DFT results

* YHf2WRe5(311) surface (C222_1): r²SCAN surface energy γ 2.90 J/m^2
* Sr2La2O5 (Cmce): HSE06 net spin moment 0.00 μ_B/atom
* TaNb3Ir5Ga (P2/m): LDA theoretical energy gap 0.00 eV
* Cu7CoW8O32 (P1): r²SCAN maximum magnetic moment on an individual atom 2.52 Bohr magnetons, μ_0M_s 0.00 T, energy gain of the FM state over the most stable alternative spin configuration -9 meV per magnetic atom